{"formula": "CdI2-type MgBr₂", "sg": "P3̄m1", "case": "two-dimensional crystal, layer count 1", "xc": "HSE06", "CBM depth below vacuum [eV]": 2.12}